Calculated properties

When MnO3Cl [Cmc21] (at 2 GPa) is calculated with HSE06+D3, the longest Cl–X distance (X = first-shell neighbor) is 2.068 angstrom and the relative change in volume ΔV/V0 is -15.52 %.
When C6H16Al2Cl4N2 [P-1] (at 1 gigapascals) is calculated with r²SCAN+D3(BJ), the longest Cl–X distance (X = first-shell neighbor) is 2.111 angstrom and the relative change in volume ΔV/V0 is -6.829 %.
When C5H12Cl2N2Pd [P212121] (at 3 gigapascals) is calculated with r²SCAN+rVV10, the longest Cl–X distance (X = first-shell neighbor) is 2.764 angstrom and the relative change in volume ΔV/V0 is -11.87 %.
We ran HSE06 on K4TlInCl6 [C2/m] (+1% isotropic strain within the (010) plane) and found that its longest Cl–X distance (X = first-shell neighbor) is 3.251 angstrom and its out-of-plane strain normal to (010) is -0.853 %.
We ran r²SCAN+D3(BJ) on C2Cl4N3P [Cmcm] and found that its longest Cl–X distance (X = first-shell neighbor) is 1.975 angstrom.
We ran r²SCAN+D3(BJ) on Ag2SnCl6 [R-3] (-2% isotropic strain within the (0001) plane) (remark: doubtful) and found that its longest Cl–X distance (X = first-shell neighbor) is 2.945 angstrom.
We ran HSE06+D3 on Cl [Pbca] (at 4 gigapascals) and found that its longest Cl–X distance (X = first-shell neighbor) is 1.964 angstrom and its relative change in volume ΔV/V0 is -29.35 %.
We ran HSE06+D3 on C4Cl4S3 [P-1] (at 3 GPa) and found that its longest Cl–X distance (X = first-shell neighbor) is 2.027 angstrom and its relative change in volume ΔV/V0 is -19.31 %.